Calculated properties

compound, symmetry, method, remark, calculated band gap [eV]
Mg10Si3O14(OH)4, Pnn2, BEEF-vdW, -, 5.1
cubanite (CuFe2S3), Pnma, RPBE, -, 0.4
TmPO4, I41/amd, r2SCAN0, 4f levels left out, 9.5